| Compound | Case | Method | Result |
|---|---|---|---|
| cluster of 4 Bi atoms on the clean β-Mo2N(001) surface | lowest-energy flat-lying configuration | PBEsol | shortest Bi-Bi distance within the cluster 3.15 Å; shortest distance to a surface N atom 2.61 Å; net Bader charge on the cluster -0.38 e; net Hirshfeld spin moment on the cluster 0.0 μB; adhesion energy against the free cluster frozen in this shape (positive if bound) 12.08 eV |
| a 4-atom Bi cluster on hydroxylated α-Al2O3(0001), with 15.3 bridging OH per nm² | lowest heaped or upright form | r²SCAN+rVV10 | shortest Bi-Bi distance within the cluster 2.98 Å; shortest distance to a surface H atom 2.85 Å; net Bader charge on the cluster 0.09 e; net Hirshfeld spin moment on the cluster 0.0 μB; adhesion energy against the free cluster frozen in this shape (positive if bound) 0.78 eV |